Calculated properties

With ωB97M-V/SMD//B3LYP-D4, we obtain for aqueous Si–O scission in a Si(OSiH₃)F₂-OSiH₃ cluster used to model SiO₂ (H2O as the attacking species, F⁻ as the assisting anion) (explicit solvation by 3 further H2O, 1 mol dm⁻³ etchant, by an associative mechanism) (remark: this method missed its lab check) a ΔG_PC relative to isolated reactants (T = 25 °C) of 22.8 kJ mol⁻¹. With ωB97M-V with measured sublimation enthalpies, we obtain for the reaction Rh(hfac)(CO)2(g) + 5/4 N2H4(g) → Rh(s) + CF3CHO(g) + 2 HCN(g) + 3 CO(g) + 1/4 N2(g) + 3 HF(g) (hfac: hexafluoroacetylacetonate) (remark: this method missed its lab check) a reaction enthalpy ΔH at T = 298 K of 1.08 eV.